Within DFT-HSE06, Ag$_2$Al$_7$ (P$\bar{3}$1m) (remark: doubtful: it includes the strain energy of another functional's geometry) is found to have a formation energy of 0.0 eV/atom.

ordered Hf$_{0.5}$Zr$_{0.5}$TaV$_2$Ge$_2$ (I4mm) was studied in DFT (LDA), where its formation energy equals -0.6 eV/atom.

CaAl2SnO6 (R3) was studied in SevenNet-0 (machine-learned potential), where its formation energy equals -2.6 eV/atom.

Within DFT-PBEsol, CoPd2In2 (P3m1) is found to have a formation energy of -0.1 eV/atom.

Within PET-OMat-S (machine-learned potential), Y3IrCu2Al3 (P-62m) is found to have a formation energy of -0.6 eV/atom.

Within SevenNet-l3i5 (machine-learned potential), full-Heusler MnFe$_2$Ge is found to have a formation energy of -0.2 eV/atom.

Within BLYP, Ag$_2$TeO$_4$ (silver(I) tellurate) (Fddd) (remark: doubtful: it includes the strain energy of another functional's geometry) is found to have a formation energy of -0.4 eV/atom.

MoGeSi (C2/c) was studied in optB88-vdW, where its formation energy equals -0.1 eV/atom.

Al3PAs2 (Imm2) was studied in DFT-r2SCAN, where its formation energy equals -0.7 eV/atom.

Within DFT-r2SCAN, CoPd$_2$Si$_6$ (P$\bar{3}$m1) is found to have a formation energy of -0.2 eV/atom.

AcCuSeO$_6$ (P312) was studied in DFT-PBEsol (remark: doubtful: two programs disagree under PBEsol), where its formation energy equals -1.5 eV/atom.

Na3LiTe2 (P-4m2) was studied in MACE-MPA-0 (machine-learned potential), where its formation energy equals -1.0 eV/atom.